{"compound": "ordered In₀.₅Al₁.₅O₃", "space_group": "R3̄, No. 148", "system": "R-3 order with 50% unlike pairs", "method": "GGA-PBE", "computed band gap E_g [eV]": 3.52}
{"compound": "CrBr₂", "space_group": "P1̄, No. 2", "method": "HSE", "computed band gap E_g [eV]": 2.91}
{"compound": "CsRbMnHgF6", "space_group": "P4/nmm", "method": "PBE+U", "remark": "doubtful", "atomic volume [A^3/atom]": 18.0}
{"compound": "ZnSnO₂", "space_group": "P4mm, No. 99", "method": "PBE+D3(BJ)", "formation energy [eV/atom]": -1.13}